## ordered Mg0.25Zn0.75GeAs2 in P1
PBEsol results
remark: doubtful: the gap is so narrow that the bands may be inverted
hole effective mass m_h* harmonically averaged over directions: 0.061 m_0

## Sr3Y4O9 in R3
PBEsol results
remark: doubtful
hole effective mass m_h* harmonically averaged over directions: 1.721 m_0

## NaCd2AlSe3S in Cm
PBEsol results
remark: doubtful
hole effective mass m_h* harmonically averaged over directions: 0.693 m_0

## ordered Cd0.25Hg0.25Zn0.5Te in P3m1
AM05 results
remark: doubtful: the gap is so narrow that the bands may be inverted
hole effective mass m_h* harmonically averaged over directions: 0.081 m_0

## CaPb3Te2Br4 in Pm
r2SCAN results
hole effective mass m_h* harmonically averaged over directions: 2.141 m_0

## potassium azide in R-3m
LDA results
hole effective mass m_h* harmonically averaged over directions: 1.811 m_0

## Cd6Te4SSe in Cm
r2SCAN results
hole effective mass m_h* harmonically averaged over directions: 0.283 m_0
frequency of the highest optical mode at Γ in the computed cell: 256.2 cm⁻¹
enthalpy of mixing ΔH_mix from the P31m end members Cd6S5Se and Cd6Te5Se: 6.310 meV/atom

## MgZn4SeTe4 in Imm2
r2SCAN results
hole effective mass m_h* harmonically averaged over directions: 0.303 m_0

## ScGaCO in P63mc
r2SCAN results
hole effective mass m_h* harmonically averaged over directions: 0.511 m_0

## ordered Mg0.25Zn0.75Se0.25Te0.75 in R3m
PBEsol results
hole effective mass m_h* harmonically averaged over directions: 0.231 m_0
Hill shear modulus: 20.97 GPa
VRH Young's modulus: 55.10 GPa
elastic constant C11: 84.70 GPa
elastic constant C12: 35.67 GPa

## Pb3SrNb2O9 in P-3m1
r2SCAN results
remark: doubtful
hole effective mass m_h* harmonically averaged over directions: 2.686 m_0

## magnesium tantalate in C2/m
r2SCAN results
remark: doubtful
hole effective mass m_h* harmonically averaged over directions: 2.836 m_0

## CsMgH2F in P4/mmm
PBEsol results
hole effective mass m_h* harmonically averaged over directions: 0.574 m_0
Hill shear modulus: 33.46 GPa
VRH Young's modulus: 80.08 GPa
elastic constant C11: 66.41 GPa
elastic constant C12: 27.69 GPa

## LaBiO2I2 in P4mm
PBEsol results
hole effective mass m_h* harmonically averaged over directions: 0.667 m_0
Hill shear modulus: 17.52 GPa
VRH Young's modulus: 42.84 GPa
elastic constant C11: 99.14 GPa
elastic constant C12: 29.57 GPa

## In3Ga4P7 in R3m
r2SCAN results
hole effective mass m_h* harmonically averaged over directions: 0.221 m_0

## TiCrSi3C5 in P3m1
MS2 results
hole effective mass m_h* harmonically averaged over directions: 0.612 m_0
highest spin moment of any atom: 1.972 Bohr magnetons